First-principles data

With RPBE//r2SCAN+rVV10, we obtain for the reaction Hf(C2H5)3* + F* + Zn(C2H5)2(g) → Hf(C2H5)4* + ZnF(C2H5)(g) at a top Hf atom (originally bonded to 6 F; already out on the surface, 6.3 Å from its lattice site) on F-terminated m-HfO₂(-111) (18.3 F nm⁻²) (in a rebuilt form of the surface, 1.31 nm² cell) (remark: not checked against measurements; includes a rearrangement of the surface; the surface has many rebuilt forms, and lower ones may exist; the surface is metastable, as it has a lower form) a reaction energy of ligand uptake of 2.18 eV.